Calculated properties

r2SCAN meta-GGA predicts that orthorhombic TiMoSi [#62] has a CIE L* of 79, an a* (CIELAB colour) of 0.00, a yellowness (b*) of 5 and a metric chroma C*$_{ab}$ of 5.

r2SCAN meta-GGA predicts that Ti5SiB2 [I4/mcm] has a CIE L* of 76, an a* (CIELAB colour) of 0.00, a yellowness (b*) of 4 and a metric chroma C*$_{ab}$ of 4.

r2SCAN meta-GGA predicts that Hf3Nb2Sn3 [P63/mcm] has a CIE L* of 78, an a* (CIELAB colour) of 1, a yellowness (b*) of 9 and a metric chroma C*$_{ab}$ of 9.

r2SCAN meta-GGA predicts that orthorhombic Mg$_{5}$Ag$_{6}$Al [#71] has a CIE L* of 87, an a* (CIELAB colour) of -4, a yellowness (b*) of -7 and a metric chroma C*$_{ab}$ of 8.

r2SCAN meta-GGA predicts that orthorhombic CaCu$_{6}$Al$_{6}$ [#71] has a CIE L* of 81, an a* (CIELAB colour) of 1, a yellowness (b*) of 0.00 and a metric chroma C*$_{ab}$ of 1.

r2SCAN meta-GGA predicts that ZrVP [P4/nmm] has a CIE L* of 79, an a* (CIELAB colour) of -1, a yellowness (b*) of 1 and a metric chroma C*$_{ab}$ of 1.

r2SCAN meta-GGA gives La2NiPtSi4 [Amm2] a CIE L* of 77, an a* (CIELAB colour) of -1, a yellowness (b*) of 5 and a metric chroma C*$_{ab}$ of 5.

r2SCAN meta-GGA gives tetragonal YNi$_{2}$In$_{2}$ [#129] a CIE L* of 76, an a* (CIELAB colour) of 6, a yellowness (b*) of 7 and a metric chroma C*$_{ab}$ of 9.

r2SCAN meta-GGA gives cubic AgIn$_{3}$ [#221] a CIE L* of 94, an a* (CIELAB colour) of -1, a yellowness (b*) of 2 and a metric chroma C*$_{ab}$ of 2.

r2SCAN meta-GGA predicts that RhIrO4 [Cmmm] has a CIE L* of 55, an a* (CIELAB colour) of 7, a yellowness (b*) of -9 and a metric chroma C*$_{ab}$ of 11.

r2SCAN meta-GGA gives monoclinic Ba$_{2}$Ag$_{2}$In$_{3}$ [#12] a CIE L* of 79, an a* (CIELAB colour) of 1, a yellowness (b*) of 3 and a metric chroma C*$_{ab}$ of 3.

r2SCAN meta-GGA gives tetragonal LaZnSn$_{2}$ [#129] a CIE L* of 77, an a* (CIELAB colour) of 0.00, a yellowness (b*) of 1 and a metric chroma C*$_{ab}$ of 1.

r2SCAN meta-GGA predicts that orthorhombic La$_{4}$NiIr$_{3}$ [#25] has a CIE L* of 81, an a* (CIELAB colour) of -1, a yellowness (b*) of 1 and a metric chroma C*$_{ab}$ of 2.

r2SCAN meta-GGA gives hexagonal Sc$_{4}$SbN$_{2}$S [#187] a CIE L* of 76, an a* (CIELAB colour) of 0.00, a yellowness (b*) of 18 and a metric chroma C*$_{ab}$ of 18.

r2SCAN meta-GGA gives monoclinic Rh$_{5}$B$_{2}$ [#15] a CIE L* of 83, an a* (CIELAB colour) of 2, a yellowness (b*) of 3 and a metric chroma C*$_{ab}$ of 3.

r2SCAN meta-GGA gives tetragonal HfRhIrIn [#119] a CIE L* of 75, an a* (CIELAB colour) of 3, a yellowness (b*) of 3 and a metric chroma C*$_{ab}$ of 4.

r2SCAN meta-GGA gives orthorhombic Cu$_{4}$In [#74] a CIE L* of 83, an a* (CIELAB colour) of 3, a yellowness (b*) of 10 and a metric chroma C*$_{ab}$ of 10.

r2SCAN meta-GGA predicts that PrFeSi [P4/nmm] has a CIE L* of 72, an a* (CIELAB colour) of 1, a yellowness (b*) of 2 and a metric chroma C*$_{ab}$ of 2.

r2SCAN meta-GGA predicts that tetragonal LaAg$_{2}$GaSn [#129] has a CIE L* of 77, an a* (CIELAB colour) of 0.00, a yellowness (b*) of 5 and a metric chroma C*$_{ab}$ of 5.

r2SCAN meta-GGA gives orthorhombic Rh$_{3}$SnBi$_{2}$ [#63] a CIE L* of 77, an a* (CIELAB colour) of 3, a yellowness (b*) of 7 and a metric chroma C*$_{ab}$ of 8.

r2SCAN meta-GGA predicts that cubic PtCu$_{3}$ [#221] has a CIE L* of 83, an a* (CIELAB colour) of 1, a yellowness (b*) of 5 and a metric chroma C*$_{ab}$ of 5.

r2SCAN meta-GGA gives orthorhombic NiRu$_{3}$Ga$_{4}$ [#47] a CIE L* of 74, an a* (CIELAB colour) of -2, a yellowness (b*) of 2 and a metric chroma C*$_{ab}$ of 3.

r2SCAN meta-GGA predicts that tetragonal Pd$_{15}$Sn$_{4}$Sb [#123] has a CIE L* of 86, an a* (CIELAB colour) of 0.00, a yellowness (b*) of 3 and a metric chroma C*$_{ab}$ of 3.

r2SCAN meta-GGA gives InSn4 [Cmmm] a CIE L* of 95, an a* (CIELAB colour) of -1, a yellowness (b*) of -1 and a metric chroma C*$_{ab}$ of 2.

r2SCAN meta-GGA gives MgAu2Zn [I-4m2] a CIE L* of 88, an a* (CIELAB colour) of 2, a yellowness (b*) of 3 and a metric chroma C*$_{ab}$ of 4.

r2SCAN meta-GGA predicts that tetragonal Ba$_{2}$Au$_{4}$InAl$_{3}$ [#115] has a CIE L* of 87, an a* (CIELAB colour) of -3, a yellowness (b*) of 6 and a metric chroma C*$_{ab}$ of 7.

r²SCAN+rVV10 predicts that BaY2Se3 [P-3m1] has a CIE L* of 49, an a* (CIELAB colour) of 42, a yellowness (b*) of 30 and a metric chroma C*$_{ab}$ of 52.

r2SCAN meta-GGA predicts that monoclinic La$_{6}$Co$_{2}$Ru [#12] has a CIE L* of 80, an a* (CIELAB colour) of 0.00, a yellowness (b*) of -1 and a metric chroma C*$_{ab}$ of 1.

r2SCAN meta-GGA gives monoclinic La$_{3}$CeNd$_{2}$N$_{6}$ [#12] a CIE L* of 58, an a* (CIELAB colour) of -3, a yellowness (b*) of 0.00 and a metric chroma C*$_{ab}$ of 3.

r2SCAN meta-GGA predicts that tetragonal La$_{2}$Pd$_{2}$Ag [#127] has a CIE L* of 76, an a* (CIELAB colour) of 2, a yellowness (b*) of 10 and a metric chroma C*$_{ab}$ of 10.

r2SCAN meta-GGA gives monoclinic ScAu [#11] a CIE L* of 78, an a* (CIELAB colour) of 1, a yellowness (b*) of 16 and a metric chroma C*$_{ab}$ of 16.

r2SCAN meta-GGA predicts that orthorhombic Y$_{2}$Zn$_{3}$Si [#25] has a CIE L* of 72, an a* (CIELAB colour) of 7, a yellowness (b*) of 15 and a metric chroma C*$_{ab}$ of 16.